{"formula": "Li5AgNb4O8", "sg": "R-3m", "xc": "DFT-r2SCAN", "net moment [μB per atom]": 0.00}
{"formula": "LuIr3B2", "sg": "P6/mmm", "xc": "DFT-r2SCAN", "density [g/cm³]": 16.25, "cohesive energy [eV/atom]": 7.08, "states at Fermi level [per eV per atom]": 0.28}
{"formula": "Cr2MnB4", "sg": "Immm", "xc": "DFT-r2SCAN", "energy of formation [eV per atom]": -0.33}
{"formula": "Hf2Zr3Pt3B", "sg": "P63/mcm", "xc": "r²SCAN+rVV10", "net moment [μB per atom]": 0.00}